Compound & Symmetry & System & Theory & Result & lab value \\
\hline
Sc$_{2}$GeSe & Cmcm, No. 63 & start: r²SCAN & G0W0 from r2SCAN & G0W0 quasiparticle lifetime of electrons 2 eV above the Fermi level 2.97 fs; G0W0 electron inelastic mean free path at 2 eV 0.6 nm; G0W0 quasiparticle lifetime of holes 2 eV below the Fermi level 6.7 fs; G0W0 hole inelastic mean free path at 2 eV 3.2 nm; G0W0 electron inelastic mean free path at 5 eV 0.5 nm & - \\
Th2Se5 & Pbcn & - & r2SCANh & calculated min. direct gap 1.61 eV; density 8.27 g/cm³; decomposition energy ΔE$_{d}$ (compound minus competing phases) 6 meV atom⁻¹ & ThSe2.5 (alloy, tetragonal): density 8.21 g/cm³ (pycnometric) \\
CeOs$_{2}$Si$_{2}$ & I4/mmm, No. 139 & nonmagnetic calculation & DFT-r2SCAN & formation energy from the elements -0.76 eV/atom & - \\
MgGa$_{2}$Te$_{4}$ & I$\bar{4}$, No. 82 & - & HSEsol & static ε$_{r}$ 9.9 & - \\
Li$_{5}$MoO$_{5}$ & C2/m, No. 12 & - & DFT-r2SCAN & formation energy from the elements -2.17 eV/atom & - \\
KGaTe$_{2}$ & I$\bar{4}$2d, No. 122 & - & DFT-HSE06 & calculated min. direct gap 2.20 eV; calculated E$_{g}$^SOC 2.04 eV; density 4.08 g/cm³; decomposition energy ΔE$_{d}$ (compound minus competing phases) 35 meV atom⁻¹ & - \\
Li2Sr3Nb4O13 & I4/mmm & - & r2SCAN+rVV10, from the optical spectrum & plasma frequency of the Drude term 2.98 eV & - \\
La$_{5}$Zn$_{2}$ & C2/c, No. 15 & nonmagnetic calculation & DFT-r2SCAN & formation energy from the elements -0.18 eV/atom & - \\